DFT results

Within GFN1-xTB (tight binding), AlB₄N₅ [R3m] is found to have a polycrystalline shear modulus in the Voigt-Reuss-Hill approximation of 211.0 GPa, an E_Hill of 510.1 GPa, a C11 of 612.9 GPa, a C12 of 134.8 GPa and a C13 of 120.1 GPa.
ordered PbHf₀.₅Zr₀.₅S₃ [Pmc2₁] was studied in PET-OMAD-S+D3(BJ) (machine-learned potential), where its polycrystalline shear modulus in the Voigt-Reuss-Hill approximation equals 28.66 GPa, its E_Hill equals 69.61 GPa, its maximum phonon frequency at Γ (simulation cell) equals 338.4 cm^-1, its mixing energy relative to PbZrS₃ and PbHfS₃ in the Pnma structure equals 0.107 meV/atom, its Hill-averaged Poisson ratio equals 0.214 and its aggregate compressional wave velocity V_P equals 3.401 km/s.
Within DFT-PBEsol, Na₄SeSO₈ [F222] is found to have a polycrystalline shear modulus in the Voigt-Reuss-Hill approximation of 21.09 GPa, an E_Hill of 54.03 GPa, a maximum phonon frequency at Γ (simulation cell) of 1088 cm^-1, a mixing energy relative to Na₂SeO₄ and Na₂SO₄ in the Fddd structure of 2.982 meV/atom, a Hill-averaged Poisson ratio of 0.281 and an aggregate compressional wave velocity V_P of 4.854 km/s.
NaScAg2P2 [P-62m] was studied in PET-MAD-S 1.6 (machine-learned potential), where its polycrystalline shear modulus in the Voigt-Reuss-Hill approximation equals 36.16 GPa, its E_Hill equals 92.31 GPa, its C11 equals 133.0 GPa, its C12 equals 51.07 GPa, its C13 equals 43.28 GPa and its C33 equals 90.67 GPa.
W₃Ru₃AlSi₂ [P-62m] was studied in PET-OMat-S (machine-learned potential), where its polycrystalline shear modulus in the Voigt-Reuss-Hill approximation equals 91.33 GPa, its E_Hill equals 242.7 GPa, its C11 equals 385.1 GPa, its C12 equals 168.1 GPa, its C13 equals 185.7 GPa and its C33 equals 292.0 GPa.
Within PET-OMat-S (machine-learned potential), YTh₃P₈ [Pm] is found to have a polycrystalline shear modulus in the Voigt-Reuss-Hill approximation of 56.20 GPa, an E_Hill of 140.5 GPa, a maximum phonon frequency at Γ (simulation cell) of 338.0 cm^-1, a Hill-averaged Poisson ratio of 0.250, an aggregate compressional wave velocity V_P of 4.995 km/s and a polycrystalline shear wave velocity of 2.882 km/s.
Mn₂Fe₃ [C2/m] was studied in MEAM (force field), where its polycrystalline shear modulus in the Voigt-Reuss-Hill approximation equals 72.66 GPa, its E_Hill equals 188.2 GPa, its Hill-averaged Poisson ratio equals 0.295, its aggregate compressional wave velocity V_P equals 5.700 km/s, its polycrystalline shear wave velocity equals 3.075 km/s and its Debye temperature derived from elastic moduli equals 446.5 K.
Pb2HfZrO6 [P4/mmm] was studied in MACE-MPA-0 (machine-learned potential), where its polycrystalline shear modulus in the Voigt-Reuss-Hill approximation equals 79.91 GPa, its E_Hill equals 206.6 GPa, its C11 equals 267.6 GPa, its C12 equals 134.9 GPa, its C13 equals 95.48 GPa and its C33 equals 307.3 GPa.
Ba2FeTaO6 [P4/mmm] was studied in SevenNet-l3i5 (machine-learned potential), where its polycrystalline shear modulus in the Voigt-Reuss-Hill approximation equals 87.60 GPa, its E_Hill equals 218.5 GPa, its C11 equals 287.8 GPa, its C12 equals 97.44 GPa, its C13 equals 89.15 GPa and its C33 equals 194.1 GPa.
ordered MgSn₀.₅Ge₀.₅O₃ [R3] was studied in rigid-ion Morse (force field), where its polycrystalline shear modulus in the Voigt-Reuss-Hill approximation equals 86.60 GPa, its E_Hill equals 222.9 GPa, its maximum phonon frequency at Γ (simulation cell) equals 809.6 cm^-1, its mixing energy relative to MgGeO₃ and MgSnO₃ in the R32 structure equals -3.399 meV/atom, its Hill-averaged Poisson ratio equals 0.287 and its aggregate compressional wave velocity V_P equals 7.402 km/s.
Al₂SiO₅ [Cmcm] was studied in DFT (r2SCAN), where its polycrystalline shear modulus in the Voigt-Reuss-Hill approximation equals 128.7 GPa, its E_Hill equals 326.9 GPa, its Hill-averaged Poisson ratio equals 0.270, its aggregate compressional wave velocity V_P equals 10.57 km/s, its polycrystalline shear wave velocity equals 5.932 km/s and its Debye temperature derived from elastic moduli equals 938.1 K. When Al2SiO5 (andalusite, Pnnm) is measured, the longitudinal speed of sound is 9.668 km/s (single crystal, 298 K, Hill average from single-crystal elastic constants, Brillouin scattering) and the transverse speed of sound is 5.611 km/s (single crystal, 298 K, Hill average from single-crystal elastic constants, Brillouin scattering). When Al2SiO5 (sillimanite, Pnma) is measured, the shear modulus is 91.5 GPa (single crystal, 298 K, isotropic average), the Young's modulus is 235.9 GPa, the Poisson's ratio is 0.271 (single crystal, 298 K, Hill average from single-crystal elastic constants, Brillouin scattering) and the Debye temperature is 772 K (from elastic constants).
ordered AlSb₀.₂₅As₀.₇₅ [P-43m] was studied in PET-OMAD-S (machine-learned potential), where its polycrystalline shear modulus in the Voigt-Reuss-Hill approximation equals 34.12 GPa, its E_Hill equals 86.52 GPa, its maximum phonon frequency at Γ (simulation cell) equals 375.8 cm^-1 and its mixing energy relative to AlSb and AlAs in the F-43m structure equals 21.96 meV/atom.
Within MACE-MPA-0 (machine-learned potential), ordered CeSi₀.₅Ge₀.₅ [Pmn2₁] is found to have a polycrystalline shear modulus in the Voigt-Reuss-Hill approximation of 36.12 GPa and an E_Hill of 90.78 GPa.
HfZrN2 [C2/m] was studied in PET-OMat-S (machine-learned potential), where its polycrystalline shear modulus in the Voigt-Reuss-Hill approximation equals 132.1 GPa, its E_Hill equals 335.8 GPa and its Hill-averaged Poisson ratio equals 0.272.
Within PET-OMat-S (machine-learned potential), InGaAlN₃ [P3m1] is found to have a polycrystalline shear modulus in the Voigt-Reuss-Hill approximation of 84.36 GPa, an E_Hill of 213.6 GPa, a C11 of 266.3 GPa, a C12 of 94.48 GPa, a C13 of 82.95 GPa and a C33 of 318.3 GPa.
InAl₂P₂As [Imm2] was studied in DFT-PBEsol, where its polycrystalline shear modulus in the Voigt-Reuss-Hill approximation equals 38.56 GPa and its E_Hill equals 98.80 GPa.